Task: estimate the r2SCAN+U result for iron indium tin oxide (Fe2InSnO6) (space group P1).
Answer: net magnetization 0.10 T